hexagonal AcPt₂B (space group P6₂22, no. 180) by r2SCAN → ΔEf -0.9 eV atom⁻¹
γ-In₂Se₃ by r2SCAN+rVV10 → D_calc 5.36 g/cm3, energy relative to the most stable decomposition products -20 meV atom⁻¹, energy of cohesion 3.35 eV atom⁻¹ [lab value: In2Se3 (P63/mmc): density 5.67 g/cm³; In2Se3 (phase not stated): cohesive energy 3.05 eV per atom (heats of formation)]